Calculated properties

a WGe2/ZnSe(001) Schottky junction was studied in r²SCAN, where its interface energy equals 1.48 J/m².

Within r2SCAN+rVV10 with HSE06 band edges, monoclinic Al2O3(100) on top of ZnSiAs2(100) is found to have a valence offset (film less substrate) of -2.47 eV and a conduction offset (film less substrate) of 2.47 eV.

CoGa3(001)/CuAlTe2(001) was studied in r2SCAN+rVV10 (remark: this method failed a lab check: work of separation), where its work of separation equals 2.09 J/m².

Within r2SCAN+rVV10 with HSE06 band edges, LaLuO3(001) covered by FeNi3(110) (remark: this method failed a lab check: a barrier's change between two metals on one substrate) is found to have an electron barrier of 3.01 eV and a hole barrier of 3.54 eV.

Within r2SCAN+rVV10, Fe2B(001)/CdP2(010) is found to have a shortest distance across of 1.97 Å and an interface dipole of 1.57 eV.

Within r2SCAN+rVV10, Cr(100)/Bi(01-12) is found to have a work of separation of 1.88 J/m², a shortest distance across of 2.81 Å and a contact potential of -0.29 eV.

the InGaAs2/ZrO2 interface was studied in r²SCAN (remark: a learned potential made the glass; this method failed its lab check), where its insulator density equals 5.262 g/cm³ and its insulator's optical permittivity equals 4.525.

Within dielectric-dependent PBE0, amorphous Si0.8Zr0.2O1.45N0.36 on 4H-SiC (remark: a learned potential made the glass) is found to have a theoretical insulator gap of 6.778 eV.